Simulation summary

At the LAK on r2SCAN geometries level, an O atom (bonded to 2 Ga and 1 Zn; 3.93 Å from the defect) at interstitial H (charge -1; as a hydroxyl; nearest metals Ga at 2.4 Å, In at 2.6 Å, In at 2.8 Å, Ga at 2.8 Å and In at 2.8 Å) in low-density amorphous InGaZnO4 (5.53 g/cm³) (remark: such values missed their lab check; a learned potential made the glass; the structure isn't a minimum in HSE06; metals trap two of the electrons, and in HSE06 such forms are almost never as stable as charge +1; includes a lasting rearrangement of the glass) shows a ¹⁷O quadrupolar coupling constant C_Q of 4.72 MHz.

At the HSE06 on r2SCAN geometries level, an O atom (bonded to 3 In and 1 Zn; 3.73 Å from the defect) at interstitial H (charge +1; as a hydroxyl; nearest metals Zn at 2.2 Å, In at 2.5 Å, In at 2.6 Å, In at 2.7 Å and In at 2.9 Å) in amorphous In-Ga-Zn oxide (In:Ga:Zn = 10:1:1) (remark: such values missed their lab check; a learned potential made the glass; the sign means little, as η is near 1) shows a ¹⁷O quadrupolar coupling constant C_Q of 1.52 MHz.